Simulation summary

- (112̄0)-oriented LaSc₂NO₂ surface in P3̄m1, 9.7 Å film: r²SCAN electronic density of states near the Fermi level (within about 0.2 eV) 0.290 states/eV per atom
- (001)-oriented LaNiGe₂ surface in Pnma, 10.5 Å film: GGA-PBEsol electronic density of states near the Fermi level (within about 0.2 eV) 0.621 states/eV per atom
- (110)-oriented FePd₂Au surface in P4/mmm, 7.8 Å film: BLYP electronic density of states near the Fermi level (within about 0.2 eV) 0.733 states/eV per atom, spin polarization P close to the Fermi level -64.05 %, maximum local spin moment 3.270 μ_B
- (101̄1)-oriented Ta₂NbIn₂Se₆ surface in R32, 10.1 Å film: r2SCAN-L electronic density of states near the Fermi level (within about 0.2 eV) 0.367 states/eV per atom
- (100)-oriented ordered Cd₀.₈Hg₀.₂O surface in C2/m, 19.3 Å film: optPBE-vdW electronic density of states near the Fermi level (within about 0.2 eV) 0.087 states/eV per atom
- (112̄0)-oriented La₃N₂S surface in P3̄m1, 9.5 Å film: r2SCAN+SOC electronic density of states near the Fermi level (within about 0.2 eV) 0.372 states/eV per atom
- (010)-oriented AuBi surface in Fddd, 9.1 Å film: r²SCAN (remark: doubtful) electronic density of states near the Fermi level (within about 0.2 eV) 0.459 states/eV per atom
- Sc₅CN₄ in I4/m: HSE electronic density of states near the Fermi level (within about 0.2 eV) 0.200 states/eV per atom
- (101̄0)-oriented V₂Mo₃Cr₄ surface in P3̄m1, 10.9 Å film: HSE electronic density of states near the Fermi level (within about 0.2 eV) 0.422 states/eV per atom
- (110)-oriented MoRu₂Al surface in P4/mmm, 6.3 Å film: r²SCAN electronic density of states near the Fermi level (within about 0.2 eV) 0.828 states/eV per atom
- Ti2ZnAl3 in P63/mmc, (10-10) surface, 8.9 Å film: r²SCAN electronic density of states near the Fermi level (within about 0.2 eV) 0.801 states/eV per atom
- (101)-oriented VPd₃Cu₂ surface in P4/mmm, 13.2 Å film: rMS-RPBEl electronic density of states near the Fermi level (within about 0.2 eV) 0.729 states/eV per atom
- (100)-oriented Au₄CuGa surface in Cmmm, 8.3 Å film: AM05 electronic density of states near the Fermi level (within about 0.2 eV) 0.296 states/eV per atom
- AuCu₂Zn, (100) slab, about 8 Å thick, with Ag for the outermost Au: HSE (remark: doubtful) electronic density of states near the Fermi level (within about 0.2 eV) 0.250 states/eV per atom
- Cu3Al in P63/mmc, (10-10) surface, 8.9 Å film: optB86b-vdW electronic density of states near the Fermi level (within about 0.2 eV) 0.298 states/eV per atom
- Ca₃Ga₄Si₂ in C2/m: rMS-RPBEl electronic density of states near the Fermi level (within about 0.2 eV) 0.285 states/eV per atom
- (112̄0)-oriented PtPd₅ surface in P6̄m2, 5.4 Å film: r2SCAN+SOC electronic density of states near the Fermi level (within about 0.2 eV) 1.948 states/eV per atom
- Co3Cu2 in R-3m: r²SCAN electronic density of states near the Fermi level (within about 0.2 eV) 0.556 states/eV per atom, spin polarization P close to the Fermi level -51.47 %, maximum local spin moment 1.903 μ_B
- (100)-oriented SrAgCu surface in I4̄m2, 8.5 Å film: r²SCAN electronic density of states near the Fermi level (within about 0.2 eV) 0.501 states/eV per atom
- Hf3Mn2Fe in P4/mmm, (101) surface, 11.8 Å film: r²SCAN electronic density of states near the Fermi level (within about 0.2 eV) 0.693 states/eV per atom, spin polarization P close to the Fermi level -41.98 %, maximum local spin moment 4.031 μ_B
- NbPd₂ in I4/mmm: HSEsol electronic density of states near the Fermi level (within about 0.2 eV) 0.400 states/eV per atom, ⟨vF⟩ 5.217 10⁵ m/s
- RuPdO4 in Cmmm, (100) surface, 9.5 Å film: mBEEF electronic density of states near the Fermi level (within about 0.2 eV) 0.611 states/eV per atom
- (112̄0)-oriented NbRuGe surface in P6̄m2, 6.4 Å film: HSE12 electronic density of states near the Fermi level (within about 0.2 eV) 0.636 states/eV per atom
- CuS₂ (copper disulfide) in R3̄m: vdW-DF-C09 electronic density of states near the Fermi level (within about 0.2 eV) 0.414 states/eV per atom, ⟨vF⟩ 6.264 10⁵ m/s